Task: estimate the r2SCAN+rVV10 result for a (001)-oriented ferroelectric KNbO3 film (P4mm) sandwiched between short-circuited cobalt-terminated CoAl(001) electrodes (film of 16 cation layers, bottom termination NbO2, top termination KO, CsCl-structure CoAl electrodes matched to the film lattice, ideal abrupt interfaces, single-domain, P directed away from the bottom interface, planes numbered from the bottom interface) (remark: not checked against measurements).
Answer: layer-resolved out-of-plane cation–anion polar shift (cation layer 13) 0.13 angstrom, layer-resolved out-of-plane cation–anion polar shift (cation layer 14) 0.05 angstrom, layer-resolved out-of-plane cation–anion polar shift (cation layer 15) 0.14 angstrom and layer-resolved out-of-plane cation–anion polar shift (cation layer 16) -0.21 angstrom